Calculated properties

| compound | case | theory | remark | energy relative to bulk rutile (P42/mnm) and isolated H2O at 0 K [meV per cation] | energy of the parent bulk crystal relative to bulk rutile (P42/mnm) [meV per cation] |
|---|---|---|---|---|---|
| free-standing brookite TiO2 nanosheet with (111) faces and 4 cation layers | indexed with a = 9.2 Å, b = 5.4 Å, c = 5.1 Å, coverage of 4 H2O per 74 Å² on each surface | PBEsol on r²SCAN+rVV10 geometries | not checked against measurements; these methods wrongly put other TiO2 phases below rutile | -69.5 | -41.9 |